| Formula | System | Functional | Remark | Quadrupole coupling C_Q of ⁶⁷Zn [MHz] | Field-gradient asymmetry η |
|---|---|---|---|---|---|
| low-density amorphous InGaZnO4 (5.53 g/cm³) | Zn atom (with a share of the trapped electrons; neighbours O at 1.99, 2.02 and 2.15 Å; nearest metal Ga at 2.44 Å; 2.67 Å from the defect) at an O vacancy holding one H (charge -1; as H on metal; the missing O was bonded to 2 In and 1 Zn; nearest metals In at 2.0 Å, In at 2.1 Å, Zn at 2.7 Å, Zn at 3.5 Å and In at 3.6 Å) | LAK on r2SCAN geometries | such values missed their lab check; a learned potential made the glass; it may ionize in a larger cell; metals trap two of the electrons, and in HSE06 such forms are almost never as stable as charge +1 | 38.6 | 0.14 |